We ran r2SCAN+rVV10 on ZrB2(10-11)/tetragonal GeO2(110) (remark: this method failed a lab check: work of separation) and found that its ideal work of separation is 1.74 J m-2. When BiGaO3(001)/AlP(110) is calculated with r2SCAN+rVV10, the ideal work of separation is 1.53 J m-2, the shortest film–substrate distance is 1.78 Å and the dipole-induced potential shift at the interface is -0.563 eV. When Y2SiO5(11-1)/BaSi2O5(100) is calculated with r2SCAN+rVV10, the ideal work of separation is 0.972 J m-2, the shortest film–substrate distance is 2.35 Å and the dipole-induced potential shift at the interface is 1.82 eV. We ran r2SCAN+rVV10 on Li(110)/Pd2Ge(10-10), coincidence cell 3 and found that its ideal work of separation is 2.32 J m-2, its shortest film–substrate distance is 2.48 Å and its contact potential difference Φ(film) − Φ(substrate) is -1.43 eV. When Ag(100)/ScN(100) is calculated with r2SCAN+rVV10 (remark: this method failed a lab check: work of separation), the ideal work of separation is 1.01 J m-2. When Bi(01-12)/CaSO4(001) is calculated with r2SCAN+rVV10 (remark: this method failed a lab check: work of separation), the ideal work of separation is 0.257 J m-2. When SrIn2P2(10-12)/tetragonal BaTiO3(100), coincidence cell 2 is calculated with r2SCAN+rVV10, the ideal work of separation is 1.33 J m-2, the shortest film–substrate distance is 1.73 Å and the dipole-induced potential shift at the interface is 0.166 eV. When ScAlN2(010) [wurtzite (10-10)]/AgYTe2(100), coincidence cell 3 is calculated with r2SCAN+rVV10, the ideal work of separation is 1.12 J m-2, the shortest film–substrate distance is 2.11 Å and the dipole-induced potential shift at the interface is -2.70 eV. We ran r2SCAN+rVV10 on Mg3Nb6O11(0001)/Cu2O(111) and found that its ideal work of separation is 1.64 J m-2, its shortest film–substrate distance is 1.90 Å and its dipole-induced potential shift at the interface is -1.12 eV. We ran r2SCAN+rVV10 on InGaO3(0001)/Ba5Nb4O15(0001) and found that its ideal work of separation is 0.514 J m-2, its shortest film–substrate distance is 1.95 Å and its dipole-induced potential shift at the interface is 1.19 eV. When LaS(100)/ScVO4(110) is calculated with r2SCAN+rVV10 (remark: this method failed a lab check: work of separation), the ideal work of separation is 1.40 J m-2. We ran r2SCAN+rVV10 on Na(100)/CoGa(110) and found that its ideal work of separation is 1.29 J m-2, its shortest film–substrate distance is 2.66 Å and its contact potential difference Φ(film) − Φ(substrate) is -2.37 eV. When TiC(100)/Cu(100), coincidence cell 2 is calculated with r2SCAN+rVV10, the ideal work of separation is 2.37 J m-2, the shortest film–substrate distance is 2.03 Å and the contact potential difference Φ(film) − Φ(substrate) is -0.0282 eV. When the BaO-terminated BaTiO3(001) (cubic perovskite structure)–Sb(0001) interface is calculated with r2SCAN+rVV10 (remark: this method failed a lab check: a work of adhesion's change between two substrates), the ideal work of separation is 0.380 J m-2 and the work of adhesion (lesser of the work of separation and twice the metal surface energy) is 0.375 J m-2. We ran r2SCAN+rVV10 on the KCl(001) (rock salt structure)–In(101) interface (remark: this method failed a lab check: a work of adhesion's change between two substrates) and found that its ideal work of separation is 0.250 J m-2, its work of adhesion (lesser of the work of separation and twice the metal surface energy) is 0.250 J m-2 and its wetting angle θ is 121 deg. We ran r2SCAN+rVV10 on Na(100)/Y5Si3(10-10) and found that its ideal work of separation is 0.944 J m-2, its shortest film–substrate distance is 2.96 Å and its contact potential difference Φ(film) − Φ(substrate) is -0.323 eV.